Simulation summary

With r²SCAN+rVV10, we obtain for monoclinic (P21/c) HfO2 with La on 6.25% of the cation sites and compensating vacancies on 1.56% of the O sites (clamped to the polar phase's (001) plane at +3% biaxial strain, in its own lowest orientation, one quasi-random Hf30La2O63 cell) (remark: not checked against measurements) a relative energy (polar Pca2_1 film = 0) of -74.4 meV per formula unit.